DFT results

With PBEsol, we obtain for HfVTi<sub>2</sub>O<sub>8</sub> (Cmmm) (uniaxial strain ∥ [100]: -0.8%) a mean atomic volume of 10.6 Å^3/atom.